{"compound": "In6Bi", "space_group": "No. 148", "method": "DFT-r2SCAN", "interband ε2 (3 eV)": 6.4, "interband ε2 (5 eV)": 1.6}
{"compound": "AcAg(SeO3)2", "space_group": "R-3", "method": "DFT-r2SCAN", "mean electron effective mass [m_e]": 2.60}
{"compound": "MgIrGe", "space_group": "P4/nmm", "method": "DFT-r2SCAN", "reflectance (450 nm) [%]": 41, "reflectance (550 nm) [%]": 46, "reflectance (633 nm) [%]": 48, "reflectance (650 nm) [%]": 48}
{"compound": "C17H16OS", "space_group": "No. 2", "method": "r2SCAN+rVV10", "electron density of states mass [m_e]": 5.1, "effective density of conduction states at 300 K [per cm³]": 2.9e+20, "distance to the next conduction band [eV]": 0.04, "hole mass [m_e]": 11, "hole density of states mass [m_e]": 9.5, "effective density of valence states at 300 K [per cm³]": 7.3e+20}